## VPbGe (P3112)
PET-OMat-S (machine-learned potential) results
Hill-averaged shear modulus GH: 26.46 GPa
Young's modulus (Voigt–Reuss–Hill average): 67.73 GPa
elastic stiffness constant C11: 62.13 GPa
elastic stiffness constant C12: 22.65 GPa
elastic stiffness constant C13: 62.74 GPa
elastic stiffness constant C33: 165.3 GPa

## Ge₄Sc₂Y (Immm, no. 71)
PET-OMat-S (machine-learned potential) results
Hill-averaged shear modulus GH: 34.33 GPa
Young's modulus (Voigt–Reuss–Hill average): 89.33 GPa
isotropic Poisson ratio (VRH): 0.301
longitudinal acoustic velocity (polycrystalline average): 4.691 km s⁻¹
transverse sound velocity vt of the polycrystalline aggregate: 2.503 km s⁻¹
Debye temperature from elastic constants: 305.1 K

## TaRu5CoAl5 (I-4m2)
PET-OMat-S (machine-learned potential) results
Hill-averaged shear modulus GH: 107.4 GPa
Young's modulus (Voigt–Reuss–Hill average): 274.0 GPa
elastic stiffness constant C11: 345.3 GPa
elastic stiffness constant C12: 125.6 GPa
elastic stiffness constant C13: 134.9 GPa
elastic stiffness constant C33: 351.2 GPa

## Ag2CdTiSSe3 (Amm2)
MACE-MPA-0 (machine-learned potential) results
Hill-averaged shear modulus GH: 9.16 GPa
Young's modulus (Voigt–Reuss–Hill average): 25.23 GPa
isotropic Poisson ratio (VRH): 0.378
longitudinal acoustic velocity (polycrystalline average): 3.065 km s⁻¹
transverse sound velocity vt of the polycrystalline aggregate: 1.359 km s⁻¹
Debye temperature from elastic constants: 152.2 K

## AsBeRb (P6₃/mmc, no. 194), in the RbBeP lattice
r²SCAN results
Hill-averaged shear modulus GH: 36.55 GPa
Young's modulus (Voigt–Reuss–Hill average): 90.63 GPa
elastic stiffness constant C11: 146.4 GPa
elastic stiffness constant C12: 45.59 GPa
elastic stiffness constant C13: 15.04 GPa

## Hg₃STe₂ (P1, no. 1)
MACE-MPA-0 (machine-learned potential) results
Hill-averaged shear modulus GH: 8.40 GPa
Young's modulus (Voigt–Reuss–Hill average): 21.10 GPa
highest Γ-point phonon frequency of the simulation cell: 303.0 cm⁻¹
isotropic Poisson ratio (VRH): 0.255
longitudinal acoustic velocity (polycrystalline average): 1.815 km s⁻¹
transverse sound velocity vt of the polycrystalline aggregate: 1.041 km s⁻¹

## Rb2AgCuTe2 (P-6m2), on the lattice of K2AgCuTe2
SevenNet-0 (machine-learned potential) results
Hill-averaged shear modulus GH: 14.47 GPa
Young's modulus (Voigt–Reuss–Hill average): 37.73 GPa
elastic stiffness constant C11: 77.13 GPa
elastic stiffness constant C12: 45.69 GPa
elastic stiffness constant C13: 13.42 GPa
elastic stiffness constant C33: 32.86 GPa

## CdSnTe2 (P4/mmm)
PET-OMat-S (machine-learned potential) results
Hill-averaged shear modulus GH: 20.88 GPa
Young's modulus (Voigt–Reuss–Hill average): 53.66 GPa
elastic stiffness constant C11: 67.48 GPa
elastic stiffness constant C12: 37.84 GPa
elastic stiffness constant C13: 20.22 GPa
elastic stiffness constant C33: 83.03 GPa

## HfNbS₈Sn₂ (C2/m, no. 12)
PET-OMAD-S (machine-learned potential) results
Hill-averaged shear modulus GH: 24.38 GPa
Young's modulus (Voigt–Reuss–Hill average): 59.78 GPa
isotropic Poisson ratio (VRH): 0.226
longitudinal acoustic velocity (polycrystalline average): 3.832 km s⁻¹
transverse sound velocity vt of the polycrystalline aggregate: 2.279 km s⁻¹
Debye temperature from elastic constants: 265.9 K

## IrK₄S₄ (C2/m, no. 12)
MACE-MPA-0 (machine-learned potential) results
remark: not the ground state
Hill-averaged shear modulus GH: 8.44 GPa
Young's modulus (Voigt–Reuss–Hill average): 22.10 GPa
isotropic Poisson ratio (VRH): 0.310
longitudinal acoustic velocity (polycrystalline average): 3.216 km s⁻¹
transverse sound velocity vt of the polycrystalline aggregate: 1.688 km s⁻¹
Debye temperature from elastic constants: 181.5 K

## CrRh (R3̄m, no. 166)
MACE-MPA-0 (machine-learned potential) results
remark: not the ground state
Hill-averaged shear modulus GH: 112.7 GPa
Young's modulus (Voigt–Reuss–Hill average): 279.6 GPa
relative energy E_rel (reference: Pmma structure): 130.1 meV per atom
isotropic Poisson ratio (VRH): 0.241
longitudinal acoustic velocity (polycrystalline average): 5.832 km s⁻¹
transverse sound velocity vt of the polycrystalline aggregate: 3.406 km s⁻¹

## HgMg₅Se₄Te₂ (P3m1, no. 156)
r²SCAN results
Hill-averaged shear modulus GH: 15.19 GPa
Young's modulus (Voigt–Reuss–Hill average): 40.97 GPa
elastic stiffness constant C11: 66.60 GPa
elastic stiffness constant C12: 36.78 GPa
elastic stiffness constant C13: 31.33 GPa

## CdLi₂Se₂SiTe₂ (Fmm2, no. 42)
MACE-MPA-0 (machine-learned potential) results
Hill-averaged shear modulus GH: 12.00 GPa
Young's modulus (Voigt–Reuss–Hill average): 31.45 GPa
isotropic Poisson ratio (VRH): 0.311
longitudinal acoustic velocity (polycrystalline average): 3.214 km s⁻¹
transverse sound velocity vt of the polycrystalline aggregate: 1.684 km s⁻¹
Debye temperature from elastic constants: 185.0 K

## InMnTa₂ (P4/mmm, no. 123)
r²SCAN results
remark: doubtful: differences from other cells or methods may come from unequal k-meshes, smearings or other settings
Hill-averaged shear modulus GH: 75.98 GPa
Young's modulus (Voigt–Reuss–Hill average): 198.3 GPa
elastic stiffness constant C44: 55.72 GPa

## CoLi₃Pt₁₂ (P4/mmm, no. 123)
MACE-MPA-0 (machine-learned potential) results
Hill-averaged shear modulus GH: 80.03 GPa
Young's modulus (Voigt–Reuss–Hill average): 210.2 GPa
elastic stiffness constant C11: 258.3 GPa
elastic stiffness constant C12: 150.0 GPa
elastic stiffness constant C13: 152.3 GPa
elastic stiffness constant C33: 260.9 GPa

## As₂Bi₄Te₃ (P3̄m1, no. 164)
rVV10 results
Hill-averaged shear modulus GH: 24.18 GPa
Young's modulus (Voigt–Reuss–Hill average): 60.22 GPa
elastic stiffness constant C11: 82.30 GPa
elastic stiffness constant C12: 21.93 GPa
elastic stiffness constant C13: 26.08 GPa
elastic stiffness constant C33: 49.70 GPa

## FeY₄Zn₃ (P4/mmm, no. 123)
PET-OMat-S (machine-learned potential) results
Hill-averaged shear modulus GH: 17.11 GPa
Young's modulus (Voigt–Reuss–Hill average): 46.02 GPa
elastic stiffness constant C11: 81.90 GPa
elastic stiffness constant C12: 30.50 GPa
elastic stiffness constant C13: 34.75 GPa
elastic stiffness constant C33: 81.51 GPa

## ordered AlP₀.₆As₀.₄ (C2, no. 5)
MACE-MPA-0+D3(BJ) (machine-learned potential) results
Hill-averaged shear modulus GH: 40.92 GPa
Young's modulus (Voigt–Reuss–Hill average): 107.8 GPa
isotropic Poisson ratio (VRH): 0.317
empirically estimated Vickers hardness: 6.179 GPa
longitudinal acoustic velocity (polycrystalline average): 7.171 km s⁻¹
transverse sound velocity vt of the polycrystalline aggregate: 3.711 km s⁻¹

## CuF₃Tl (Pm3̄m, no. 221)
MACE-MPA-0 (machine-learned potential) results
Hill-averaged shear modulus GH: 22.27 GPa
Young's modulus (Voigt–Reuss–Hill average): 60.17 GPa
elastic stiffness constant C11: 87.42 GPa
elastic stiffness constant C12: 57.09 GPa
elastic stiffness constant C44: 28.82 GPa
isotropic Poisson ratio (VRH): 0.351

## Ge₄Ni₄Pt₃Ru (P3m1, no. 156)
PET-OMat-S (machine-learned potential) results
remark: doubtful: it relaxed to a cell whose proportions differ from the given one's by over 8%
Hill-averaged shear modulus GH: 26.76 GPa
Young's modulus (Voigt–Reuss–Hill average): 75.20 GPa
elastic stiffness constant C11: 244.4 GPa
elastic stiffness constant C12: 176.1 GPa
elastic stiffness constant C13: 130.4 GPa
elastic stiffness constant C33: 109.1 GPa

## SrPd3Li2 (P6/mmm)
PET-OMat-S (machine-learned potential) results
Hill-averaged shear modulus GH: 30.57 GPa
Young's modulus (Voigt–Reuss–Hill average): 79.08 GPa
elastic stiffness constant C11: 124.1 GPa
elastic stiffness constant C12: 50.52 GPa
elastic stiffness constant C13: 33.79 GPa
elastic stiffness constant C33: 97.23 GPa

## Ni2CuIn (Pmmn)
PET-OMat-S (machine-learned potential) results
Hill-averaged shear modulus GH: 46.34 GPa
Young's modulus (Voigt–Reuss–Hill average): 125.2 GPa
isotropic Poisson ratio (VRH): 0.350
longitudinal acoustic velocity (polycrystalline average): 4.670 km s⁻¹
transverse sound velocity vt of the polycrystalline aggregate: 2.242 km s⁻¹
Debye temperature from elastic constants: 316.6 K

## AsCuNpO (P4/nmm, no. 129)
MACE-MPA-0 (machine-learned potential) results
Hill-averaged shear modulus GH: 45.26 GPa
Young's modulus (Voigt–Reuss–Hill average): 117.3 GPa
elastic stiffness constant C11: 177.4 GPa
elastic stiffness constant C12: 49.61 GPa
elastic stiffness constant C13: 76.60 GPa
elastic stiffness constant C33: 112.4 GPa

## Ag2CoGeSe4 (Pmn21)
SevenNet-0 (machine-learned potential) results
remark: not the ground state
Hill-averaged shear modulus GH: 11.16 GPa
Young's modulus (Voigt–Reuss–Hill average): 30.61 GPa
isotropic Poisson ratio (VRH): 0.372
longitudinal acoustic velocity (polycrystalline average): 3.130 km s⁻¹
transverse sound velocity vt of the polycrystalline aggregate: 1.414 km s⁻¹
Debye temperature from elastic constants: 163.1 K

## Rb2TiClBr5 (I4mm)
GGA-PBEsol results
Hill-averaged shear modulus GH: 6.71 GPa
Young's modulus (Voigt–Reuss–Hill average): 17.20 GPa
elastic stiffness constant C11: 23.48 GPa
elastic stiffness constant C12: 5.77 GPa
elastic stiffness constant C13: 10.27 GPa

## Lu5HfN6 (C2/m)
PET-OMat-S (machine-learned potential) results
Hill-averaged shear modulus GH: 150.5 GPa
Young's modulus (Voigt–Reuss–Hill average): 358.0 GPa
isotropic Poisson ratio (VRH): 0.190
longitudinal acoustic velocity (polycrystalline average): 5.695 km s⁻¹
transverse sound velocity vt of the polycrystalline aggregate: 3.525 km s⁻¹
Debye temperature from elastic constants: 492.2 K

## SrAuP (P63/mmc)
GGA-PBEsol results
Hill-averaged shear modulus GH: 43.36 GPa
Young's modulus (Voigt–Reuss–Hill average): 108.5 GPa
elastic stiffness constant C11: 170.4 GPa
elastic stiffness constant C12: 63.92 GPa
elastic stiffness constant C13: 33.47 GPa
elastic stiffness constant C33: 93.33 GPa

## Cu₂MnSc (P4/mmm, no. 123)
MACE-MPA-0 (machine-learned potential) results
remark: doubtful: it relaxed to a cell whose proportions differ from the given one's by over 8%
Hill-averaged shear modulus GH: 31.13 GPa
Young's modulus (Voigt–Reuss–Hill average): 84.00 GPa
elastic stiffness constant C11: 137.4 GPa
elastic stiffness constant C12: 44.92 GPa
elastic stiffness constant C13: 99.38 GPa
elastic stiffness constant C33: 125.3 GPa

## Ni (R3̄m, no. 166)
EAM (force field) results
Hill-averaged shear modulus GH: 77.02 GPa
Young's modulus (Voigt–Reuss–Hill average): 199.7 GPa
elastic stiffness constant C11: 303.1 GPa
elastic stiffness constant C12: 136.2 GPa
elastic stiffness constant C13: 82.94 GPa
elastic stiffness constant C33: 272.5 GPa
experimental value: Ni (Fm-3m): shear modulus = 80 GPa, Young's modulus = 210 GPa (approximate)

## Fe3Pt4Cu (P4/mmm)
SevenNet-l3i5 (machine-learned potential) results
Hill-averaged shear modulus GH: 50.01 GPa
Young's modulus (Voigt–Reuss–Hill average): 139.4 GPa
elastic stiffness constant C11: 325.0 GPa
elastic stiffness constant C12: 136.3 GPa
elastic stiffness constant C13: 184.8 GPa
elastic stiffness constant C33: 310.1 GPa

## AgCu₂PS₄ (I4̄2m, no. 121)
N12 results
Hill-averaged shear modulus GH: 28.14 GPa
Young's modulus (Voigt–Reuss–Hill average): 75.18 GPa
elastic stiffness constant C11: 104.9 GPa
elastic stiffness constant C12: 66.69 GPa
elastic stiffness constant C13: 63.58 GPa

## Fe₅GaGe₂ (I4/mmm, no. 139)
PET-OMat-S (machine-learned potential) results
Hill-averaged shear modulus GH: 75.84 GPa
Young's modulus (Voigt–Reuss–Hill average): 196.8 GPa
elastic stiffness constant C11: 236.9 GPa
elastic stiffness constant C12: 130.0 GPa
elastic stiffness constant C13: 128.2 GPa
elastic stiffness constant C33: 212.9 GPa